Computed values

Within r²SCAN + spin-orbit coupling, Ag2TiTeO6 (R3) (remark: The undoped crystal's own electrons and holes change the coefficient by 10 μV/K or more up to 10¹⁸ per cm³ at 900 K, and the second set's often at heavier doping and lower temperature too. Those values hang on the gap, and on giving electrons and holes the same relaxation time. r2SCAN usually makes a gap too narrow. HSE06 gives these bands a gap of 2.41 eV) is found to have a σ_a/τ (undoped, 900 K) of 0.0094 ×10¹⁸ per Ω m s and a σ_cc/τ at zero doping and T = 900 K of 0.0031 ×10¹⁸ per Ω m s. Within r2SCAN, Ca2MgTeO6 (P21/c) is found to have a closest Te–O contact distance of 1.92 Å, a closest Mg–O contact distance of 2.07 Å and a closest Ca–O contact distance of 2.34 Å.